Simulation summary

Compound; Symmetry; Theory; Result
ilmenite sodium antimonate; -; r2SCAN; "hole effective mass in the ab plane 9.2 m_0; hole eff. mass (c direction) 12 m_0"
Y3RuO6; R-3, #148; r2SCAN; "hole effective mass in the ab plane 22 m_0; hole eff. mass (c direction) 16 m_0"
KCuVBr5; C2/c, #15; r²SCAN+U+rVV10; "hole effective mass along b 1.2 m_0; effective mass of holes at 17° to the ab-plane normal 1.6 m_0; hole effective mass at 17° from the a axis 1.9 m_0"
RbCeF5; C2/c, #15; r2SCAN; "effective mass of holes at 15° to the bc-plane normal 9.2 m_0; mh* (15° from c) 12 m_0; hole effective mass along b 40 m_0"
Ba2(C2O4)2·7H2O; C2/c, #15; r²SCAN+rVV10; "mh* (2° from c) 9.2 m_0; hole effective mass along b 23 m_0; effective mass of holes at 2° to the bc-plane normal 24 m_0"
Tl3MoF6; R-3m, #166; r²SCAN+U; "hole effective mass in the ab plane 25 m_0; hole eff. mass (c direction) 7.1 m_0"
NaSmCoWO6; P21, #4; r²SCAN+U; "mh* (17° from c) 3.0 m_0; hole effective mass along b 7.3 m_0; effective mass of holes at 17° to the bc-plane normal 13 m_0"
hexagonal ZnIn2S4; P-3m1; r²SCAN+rVV10; "hole effective mass in the ab plane 2.0 m_0; hole eff. mass (c direction) 37 m_0"
CuNiCr2O8; C2/m, #12; r²SCAN+U; "hole eff. mass (c direction) 1.8 m_0; hole effective mass along b 3.9 m_0; hole effective mass perpendicular to the bc plane 20 m_0"
Sr10Mg5WMo4O30; P-1; r2SCAN; "hole mass 21° off the (010) normal 1.7 m_0; hole effective mass at 7° from the a axis 3.7 m_0; effective mass of holes at an angle of 10° to [1−11] 3.9 m_0"
Cs2Tl2CaCl6; C2/m, #12; r²SCAN+rVV10; "mh* (7° from c) 1.2 m_0; hole effective mass along b 4.2 m_0; effective mass of holes at 7° to the bc-plane normal 4.4 m_0"
VSbF10; P-1, #2; r²SCAN+rVV10; mh* along a 2.2 m_0
Ba3MnSn2O9; P-3m1, #164; r²SCAN+U; "hole effective mass in the ab plane 2.2 m_0; hole eff. mass (c direction) 2.2 m_0"
YCuSnSeS2; Cmcm, #63; r2SCAN; "mh* along a 0.91 m_0; hole effective mass along b 0.96 m_0; hole eff. mass (c direction) 4.2 m_0"
Rb3Ca2CuCl9; C2/m, #12; r²SCAN+rVV10; "hole effective mass along b 2.7 m_0; effective mass of holes at an angle of 14° to [10−1] 26 m_0"
Li4Co3OF11; P1, #1; r²SCAN+U; "effective mass of holes at an angle of 14° to [101] 12 m_0; effective mass of holes at an angle of 9° to [110] 26 m_0; effective mass of holes at an angle of 18° to [1−1−1] 30 m_0"
CsK2MnCl5; I4/mcm, #140; r²SCAN+U+rVV10; "hole effective mass in the ab plane 32 m_0; hole eff. mass (c direction) 3.8 m_0"
C15H15ClN4O4; P-1, #2; r²SCAN+rVV10; "hole effective mass at 25° from the a axis 14 m_0; effective mass of holes at an angle of 16° to [10−1] 18 m_0"
KCl2; C2/m, #12; r²SCAN+rVV10; "effective mass of holes at an angle of 9° to [10−1] 0.47 m_0; effective mass of holes at 21° to the ab-plane normal 9.8 m_0; hole effective mass along b 11 m_0"
Cs3PaSe4; Cmmm, #65; r²SCAN+rVV10; "hole effective mass along b 0.84 m_0; hole eff. mass (c direction) 1.0 m_0; mh* along a 1.5 m_0"
Mo3Te4Se2; P-6m2; r²SCAN+rVV10; "hole effective mass in the ab plane 0.87 m_0; hole eff. mass (c direction) 26 m_0"
Bi2ZnSe4; C2/m, #12; r²SCAN+rVV10; "[10−1] hole mass 0.65 m_0; hole effective mass along b 0.81 m_0; effective mass of holes at an angle of 8° to [101] 1.1 m_0"
WN2 (tungsten dinitride); P6422, #181; r2SCAN; "hole effective mass in the ab plane 1.1 m_0; hole eff. mass (c direction) 0.67 m_0"
BaAs; C2/m; r²SCAN+rVV10; "hole effective mass along b 0.14 m_0; mh* (20° from c) 0.38 m_0; effective mass of holes at 20° to the bc-plane normal 1.0 m_0"